Simulation summary

r2SCAN-D4/SMD//B3LYP-D4 gives the aqueous cleavage of the Si-H bond of Si(GeH3)3-H (a cluster model of SiGe) by F⁻ with NH4⁺ (3 further explicit waters, etchant at 1 mol/L, its parts already together, associative path) (remark: this method missed its lab check; the change with temperature is unreliable) a log10 of the per-bond transition state theory rate in s⁻¹ at 80 °C with 1 M preformed etchant complex of -2.2. r2SCAN-D4/SMD//B3LYP-D4 gives the aqueous cleavage of the Ge-F bond of Ge(OH)3-F by HF2⁻ (3 further explicit waters, etchant at 1 mol/L, associative path) (remark: this method missed its lab check; the change with temperature is unreliable) a log10 k (Eyring, per bond, k in s⁻¹, 80 °C, 1 M etchant) of 9.1. LC-ωPBE-D3(BJ)/SMD//B3LYP-D4 gives aqueous-phase HF attack cleaving the Hf–N linkage of the HfF3-NH2 cluster representing an oxidized hafnium nitride surface (3 additional explicit water molecules, 1 M etchant, pathway in which the metal first binds the incoming group) (remark: this method missed its lab check; the change with temperature is unreliable; the metal has fewer neighbors than in many solids, so may react far more easily than its film; the metal may hold too few waters; ωB97M-V's barriers on metals are below measured ones) a log10 k (Eyring, per bond, k in s⁻¹, 80 °C, 1 M etchant) of 5.1. DLPNO-CCSD(T)/CBS//B3LYP-D4 plus ωB97M-V/SMD solvation predicts that aqueous-phase scission of the silicon–oxygen bond in Si(OH)F2-OSiH3 (a molecular model for SiO2) by the F⁻ ion (4 added explicit waters, c(etchant) = 1 mol/L, along the associative path) (remark: this method missed its lab check; the change with temperature is unreliable) has a log10 k (Eyring, per bond, k in s⁻¹, 80 °C, 1 M etchant) of 1.2.